First-principles data

Ta5Sn2C4 (P-3m1), neutral Sn vacancy; DFT-r2SCAN; vacancy-induced change in total magnetic moment: 0.00 μ_B